{"compound": "*CH3CHCH2 → *CH2CHCH2 + *H on Ni2Al3(10-11) (Al-terminated)", "method": "r2SCAN+rVV10//rev-vdW-DF2", "remark": "not checked against measurements", "reaction energy (each species adsorbed separately) [eV]": -0.07}
{"compound": "CF2C(O)O* → CFC(O)O* + F* on Ir(100)", "method": "optB88-vdW//rev-vdW-DF2", "remark": "not checked against measurements", "reaction energy (each species adsorbed separately) [eV]": -0.62}
{"compound": "surface reaction Rh(CH3)(PF3)2* + H* ⟶ Rh(PF3)2* + CH4* on the Rh(100) slab", "method": "rev-vdW-DF2", "remark": "this method puts whole depositions too far uphill; a bond is so stretched that an adsorbate may be little more than its pieces; a ligand is bound by another atom than usual", "reaction energy (each species adsorbed separately) [eV]": 0.03}